## VRu2B [Cmcm]
r2SCAN results
formation energy: -0.37 eV per atom

## LiNdCu2O4 [P4/mmm]
r2SCAN results
formation energy: -1.83 eV per atom